{"formula": "gaseous Co(PF3)2⁺", "case": "triplet, cation of: bis(trifluorophosphine)cobalt", "xc": "ωB97X-D3(BJ)", "distance from central Co to ligand P [Å]": 2.278, "P–Co–P angle [deg]": 179}
{"formula": "aqueous cleavage of the Si-C bond of Si(OH)3-CH2NH2 (a cluster model of a low-k film, as made or after a plasma) by acid hydrolysis with H3O⁺", "case": "with 3 extra explicit water molecules and 1 M etchant, via an associative route", "xc": "ωB97M-V/SMD//B3LYP-D4", "remark": "this method missed its lab check", "gas-phase electronic contribution to ΔG‡ at 25 °C [kJ/mol]": 133.9, "solvation contribution to the Gibbs free energy of activation (implicit solvent, 25 °C) [kJ/mol]": 29.2, "zero-point vibrational energy (ZPVE) contribution to the Gibbs energy of activation at 25 °C [kJ/mol]": -5.9, "thermal enthalpy part of the Gibbs energy barrier at 25 °C [kJ/mol]": -3.4, "−TΔS contribution to ΔG‡ at 25 °C [kJ/mol]": 5.9}
{"formula": "CuAu-I ordered InGaAs2", "sg": "P-4m2", "case": "Hf migration by the interstitial mechanism, an ordered alloy, path: the lowest for long-range travel within one plane, charge +2", "xc": "r2SCAN", "remark": "not checked against measurements", "E_m [eV]": 1.13}
{"formula": "amorphous Ga₂O₃", "case": "O atom (bonded to 3 Ga; 2.41 Å from the defect) at an O vacancy holding two H (charge +2; as one H on metal and a hydroxyl; the missing O was bonded to 4 Ga; nearest metals Ga at 1.8 Å, Ga at 2.1 Å, Ga at 2.2 Å, Ga at 2.4 Å and Ga at 3.3 Å)", "xc": "r2SCAN", "remark": "not checked against measurements; a learned potential made the glass; without the cell's charged background, about 0.2 eV higher per unit of positive charge; with the core hole its sign may differ", "O 1s BE shift (initial state only) vs. mean O BE of the defect-free film [eV]": 0.87, "change in the atom's initial-state O 1s binding energy on introducing the defect [eV]": 0.55}
{"formula": "attack of aqueous HF₂⁻ on the SiGe cluster model SiH(GeH₃)(SiH₃)-SiH₃ with cleavage of the Si–Si bond", "case": "with 3 extra explicit water molecules and 1 M etchant, via an associative route", "xc": "ωB97M-V/SMD//B3LYP-D4", "remark": "this method missed its lab check", "ΔG(separated reactants → reactant complex) at 25 °C [kJ/mol]": 30.9, "relative Gibbs energy of TS1 (Si-F formation, 25 °C, separated reactants taken as zero) [kJ/mol]": 62.6, "G_rel of the intermediate (adduct, 25 °C, separated reactants as reference) [kJ/mol]": 57.2, "Gibbs free energy of TS2 (Si–Si cleavage with 2 H transfers) relative to the separated reactants at 25 °C [kJ/mol]": 121.2, "product-complex free energy at 25 °C, referenced to the free reactants [kJ/mol]": -52.4}
{"formula": "the aqueous equilibrium [Zn(H2O)6]²⁺ + C6H5O⁻ ⇌ [Zn(C6H5O)(H2O)5]⁺ + H2O", "case": "ligand, in any protonation state: phenolate", "xc": "r2SCAN-D4/SMD//B3LYP-D4 with no outer waters", "remark": "the same calculation in ωB97M-V/SMD missed its lab check; the method's mean absolute error on like measurements is 8.8 log units", "log K for binding at 25 °C": 7.8}
{"formula": "clean (110)-oriented NiAl surface", "case": "C atom (bonded to 3 H and N; one of 6 alike) of intact adsorbed HfCp(NMe2)3, adsorbate coverage of 1.08 per nm²", "xc": "PBEsol ΔSCF on r2SCAN+rVV10 geometries", "remark": "its lab check passed, but had no case like this; the hole is probably overscreened in this small cell", "C 1s core-level binding energy relative to E_F (calibrated against one experimental peak) [eV]": 285.70}
{"formula": "thermal (plasma-free) ALD of Mo on Mo(110), Mo(C₆H₆)₂ + H₂O₂ chemistry", "case": "doses: 10 Pa for 2 s then 100 Pa for 10 s, with 5 s purges", "xc": "a mean-field microkinetic model on optB88-vdW//rev-vdW-DF2 (worse than guessing on published processes)", "remark": "this model missed its lab check; the model has no sink for the precursor's carbon, so any that stays limits growth; saturation is unsure, as dense layers rebuild the surface; no growth of Mo, with solid MoO2 favoured; that may be false, as this functional puts deposition too far uphill; the lack of growth may be false, as a ligand can't leave in the model", "net number of Mo atoms deposited per unit area per cycle at 100 °C [atoms/nm²]": 0.00, "net number of Mo atoms deposited per unit area per cycle at 200 °C [atoms/nm²]": 0.00, "net number of Mo atoms deposited per unit area per cycle at 300 °C [atoms/nm²]": 0.00}
{"formula": "one Mn atom on a perfect, vacancy-free 1H-NbS₂ ML sheet (freestanding)", "xc": "rev-vdW-DF2", "remark": "not checked against measurements; assumes that the spin changes freely", "energy barrier for passing through the monolayer from the landing site [eV]": 2.85}
{"formula": "SiH(NMe2)3 adsorbed on bare Ti(0001)", "case": "0.84 intact molecules per nm²", "xc": "rev-vdW-DF2", "remark": "the same calculation in r2SCAN+rVV10 missed its lab check; the program warned about an electronic state; at best metastable, as a reacted form is lower in r2SCAN+rVV10", "E_ad (negative values indicate attraction to the surface) [eV]": -1.50}
{"formula": "the gas-phase ion-pair formation e⁻ + MoO2(NMe2) → MoO2⁻ + NMe2⁺ + e⁻", "xc": "PBE0-D3(BJ)//ωB97X-D3(BJ)", "remark": "not checked against measurements; a ground state's spin is unsure; the ion is taken intact, though it has a lower isomer", "reaction threshold energy from thermochemistry at 0 K [eV]": 10.42}
{"formula": "AlN", "case": "Cd_Al, best-case growth conditions for incorporation, μ_Cd = 0 eV and μ_Al = -2.23 eV with the elemental standard states as zero", "xc": "r2SCAN with HSE06 band edges", "remark": "not converged with the cell's size; not checked against measurements", "ΔE_f(q = -1) with the Fermi energy at the VBM [eV]": 5.50, "defect formation energy at mid-gap [eV]": 2.70}
{"formula": "In-Ga-Zn oxide (amorphous, 4:1:1 metal atomic ratio)", "case": "In atom (bonded to 4 O; 3.60 Å from the defect) at an O vacancy (charge 0; the missing O was bonded to 1 In and 2 Ga; nearest metals Ga at 1.4 Å, In at 1.9 Å, Ga at 2.0 Å, In at 3.5 Å and In at 3.6 Å)", "xc": "LAK on r2SCAN geometries", "remark": "such values missed their lab check, which had only other elements; a learned potential made the glass", "QCC C_Q for In-115 [MHz]": -157}
{"formula": "gas-phase electron-impact dissociative ionization CuF₂ + e⁻ → F⁺ + CuF + 2e⁻", "xc": "B2GP-PLYP-D3(BJ)//ωB97X-D3(BJ)", "remark": "not checked against measurements", "reaction threshold energy from thermochemistry at 0 K [eV]": 20.66}
{"formula": "Nb₂B₃", "sg": "Cmcm", "xc": "RPBE", "remark": "not checked against measurements", "ballistic conductance per unit area across the (001) plane [×10¹⁵ S/m²]": 0.805, "ballistic conductance per unit area across the (100) plane [×10¹⁵ S/m²]": 0.698, "ballistic conductance per unit area across the (010) plane [×10¹⁵ S/m²]": 0.560, "ballistic conductance per unit area across the (110) plane [×10¹⁵ S/m²]": 0.695, "ballistic conductance per unit area across the (101) plane [×10¹⁵ S/m²]": 0.724, "ballistic conductance per unit area across the (011) plane [×10¹⁵ S/m²]": 0.802}
{"formula": "amorphous InGaZnO₄ with a low mass density of 5.24 g cm⁻³", "case": "O atom (bonded to 2 In and 1 Ga; to 1 In, 1 Ga and 1 Zn without the defect; 3.77 Å from the defect) at interstitial H (charge +1; as a hydroxyl; nearest metals In at 2.6 Å, In at 2.7 Å, Ga at 3.0 Å, Ga at 3.1 Å and Zn at 3.1 Å)", "xc": "r2SCAN", "remark": "not checked against measurements; a learned potential made the glass; without the cell's charged background, about 0.2 eV higher per unit of positive charge; with the core hole its sign may differ", "O 1s BE shift (initial state only) vs. mean O BE of the defect-free film [eV]": -0.13, "change in the atom's initial-state O 1s binding energy on introducing the defect [eV]": 0.28}
{"formula": "O vacancy with added N near the amorphous Al₂O₃/amorphous InGaZnO₄ interface", "case": "1.4 Å from interface 2 on the amorphous Al₂O₃ side", "xc": "HSE06", "remark": "one site in one model", "total spin magnetisation in charge state +1 [μ_B]": 0.00, "N–O bond length, the shortest bond of the N atom, in charge state +1 [Å]": 1.611, "IAO charge of the N atom, charge state +1 [e]": -0.65}
{"formula": "clean (110)-oriented RuAl surface", "case": "N atom (in C2H7NSi; bonded to 2 C and Si, and to Al of the surface) of reacted SiH3(NMe2) (split into C2H7NSi (on Al and Ru) and 2 × H (on Ru)), adsorbate coverage of 1.00 per nm²", "xc": "r2SCAN+rVV10", "remark": "other products may be lower", "N-C bond distance [Å]": 1.47, "N-Si bond distance [Å]": 1.85, "length of the N-Al bond to the substrate [Å]": 2.12, "z − z(top heavy atom of the adsorbate-free surface) [Å]": 2.3}
{"formula": "reaction TiO(OH)(g) → Ti(OH)(g) + O(g)", "xc": "PBE0-D3(BJ)//ωB97X-D3(BJ)", "remark": "not checked against measurements; a ground state's spin is unsure", "dissociation energy at 0 K [eV]": 6.67}
{"formula": "the gas-phase dissociative electron attachment e⁻ + PdOBr → PdBr⁻ + O", "xc": "r2SCAN-D4//ωB97X-D3(BJ)", "remark": "not checked against measurements", "reaction threshold energy from thermochemistry at 0 K [eV]": 1.10}
{"formula": "reaction RuO(EtCp)* → Ru(EtCp)* + O* on Ru(0001)", "xc": "RPBE//rev-vdW-DF2", "remark": "this method puts whole depositions too far uphill", "reaction energy with each species adsorbed separately [eV]": -0.66}
{"formula": "binding of HF to [BF(OH)₂] in water to give [BF₂(OH)(H₂O)]", "xc": "LC-ωPBE-D3(BJ)/SMD//B3LYP-D4 with no outer waters", "remark": "not checked against measurements, and ωB97M-V/SMD's mean absolute error on binding constants is 8.1 log units", "log K at 25 °C": 2.2}
{"formula": "gas-phase dissociation ZrCpCl⁻ → ZrCl⁻ + Cp", "xc": "ωB97M-V//ωB97X-D3(BJ)", "remark": "not checked against measurements; a ground state's spin is unsure", "ΔE of dissociation at 0 K [eV]": 4.53}
{"formula": "α-quartz SiO₂", "case": "P_O, total magnetic moment 1 μB for q = +2 and 2 μB for q = +1, metastable configuration at q = +1", "xc": "HISS + one-dimensional multiphonon theory with HSE06 coupling", "remark": "it has rearranged away from the named sites; the carrier changes its orbital on the way; one vibration describes it poorly; other routes probably dominate; such values missed their lab check badly, and real capture can be far faster", "direct NMP electron capture cross section, 300 K, charge state +2 [cm²]": 5.8e-22}